DFT results

[r2SCAN+rVV10] HgBiSbS4 (C2/m): mean electron effective mass = 0.33 m_e
[HSE06] defect stannite zinc thiogallate: calculated least direct gap = 3.13 eV, calculated band gap with spin-orbit coupling = 3.10 eV
[r2SCAN] Ni2PdB (Cmcm): absorption of a small sphere in water (400 to 700 nm) = 21 μm²/μm³, absorption of a small sphere in water (700 to 1350 nm) = 4.1 μm²/μm³
[r2SCAN] Ni2Sc6Si (Immm): absorption of a small sphere in water (400 to 700 nm) = 17 μm²/μm³, absorption of a small sphere in water (700 to 1350 nm) = 5.5 μm²/μm³
[r2SCAN with spin–orbit coupling] CaP2S6 (C2/c): valence spin splitting = 0.00 meV, valence spin splitting coefficient α = 0.00 eV Å, conduction spin splitting = 0.00 meV, conduction spin splitting coefficient α = 0.00 eV Å
[r2SCAN] IrCsPoO6 (Imma): states at the Fermi level per eV per atom of its element (Ir 5d) = 0.69, states at the Fermi level per eV per atom of its element (Po 6p) = 0.031, states at the Fermi level per eV per atom of its element (O 2p) = 0.18
[r2SCAN+rVV10 shifted to the HSE06 gap] BiSm3K4S8 (R-3m): refractive index at long wavelengths = 2.28, electronic permittivity = 5.21, refractive index at 589 nm = 2.41, birefringence at long wavelengths = 0.150, birefringence at 589 nm = 0.193, Abbe number = 13
[r2SCAN+rVV10] C14H19NO4S (P2_1): volume = 8.8 Å³/atom
[r2SCAN] BaYGa3O7 (Cmm2): elastic constant (C44) = 18.8 GPa, elastic constant (C55) = 51.4 GPa, elastic constant (C66) = 39.1 GPa
[r2SCAN] Zr3Ru (Cmcm): reflectance (450 nm) = 55 %, reflectance (550 nm) = 54 %, reflectance (633 nm) = 55 %, reflectance (650 nm) = 55 %
[r2SCAN+rVV10 shifted to the HSE06 gap] empressite (AgTe): refractive index at long wavelengths = 4.27, electronic permittivity = 18.2, refractive index at 589 nm = 4.14, birefringence at long wavelengths = 1.262, birefringence at 589 nm = 0.332, onset of direct absorption at 1 per μm = 0.95 eV
[r2SCAN] MoW2Ta (Immm): interband ε2 (3 eV) = 21, interband ε2 (5 eV) = 20